Ti4Ru2Fe4Ir2Zn3Ga (Fmm2), at 4 GPa; SevenNet-0 (machine-learned potential); cell volume per atom 13.3 Å³/atom
Ta3Pt4 (I4/mmm); r²SCAN; unit cell dimension a 3.368 angstrom; length of lattice vector c 20.39 angstrom; density 19.00 g/cm^3; mean nearest-neighbor separation 2.720 angstrom
Fe3N2 (I4/mmm), spins ferromagnetic; PBEsol+SOC; average DOS within approximately ±0.4 eV of the Fermi level 0.946 states/eV per atom; largest on-site spin moment 2.423 μ_B; largest single-atom μ_orb (magnitude) 0.070 μ_B
InBP2 (P3m1); TPSS; average DOS within approximately ±0.2 eV of the Fermi level 0.122 states/eV per atom
Fe4TiSi3 (P4/mmm); r²SCAN; cell volume per atom 10.7 Å³/atom
Ca3Y3As2PS3 (Cm); HSE; unit cell dimension a 7.047 angstrom; length of lattice vector b 12.21 angstrom; length of lattice vector c 7.073 angstrom; density 3.843 g/cm^3; mean nearest-neighbor separation 2.835 angstrom; angle between the a and c axes of the conventional cell 109.4 °
PtPdGe2 (Pmn2_1), +1.5% biaxial strain in (001), no Poisson relaxation; LAK; average DOS within approximately ±0.2 eV of the Fermi level 0.248 states/eV per atom
TiNbCo4Ag2 (P-4m2); PBEsol+DMFT; long-time d-shell moment in the paramagnet (maximum over sites) 0.295 μ_B; instantaneous d-shell moment (maximum over sites) 1.752 μ_B; quasiparticle mass enhancement factor m*/mb 1.583